First-principles data

| formula | system | method | remark | energy of the transition state relative to the neutral dangling bond alone, H2 in the gas and an electron at the conduction edge of Si [eV] |
|---|---|---|---|---|
| model 3 of the (Si2O)≡Si• dangling bond near the Si(001)/SiO2 interface | 0.7 Å into the Si from interface 2, total charge -1, reaction: Si-H + H in a bond of the channel → bare Si + H2 | HSE06 hybrid DFT | one path at one site in one model; the bonds that change differ from those named; more than one step, with one saddle converged; this method missed its lab check | 1.05 |